thermal ALD of molybdenum films on Mo(110) from Mo(C₆H₆)₂, with CH₃CH(CH₃)OH as the second reactant, doses: 10 Pa for 2 s then 100 Pa for 10 s, with 5 s purges
functional: a mean-field microkinetic model on rev-vdW-DF2 (worse than guessing on published processes)
remark: this model missed its lab check; the model has no sink for the precursor's carbon, so any that stays limits growth; no growth of Mo, with solid MoC favoured; that may be false, as this functional puts deposition too far uphill
net areal density of Mo atoms added per cycle at 200 °C: 0.00 atoms/nm²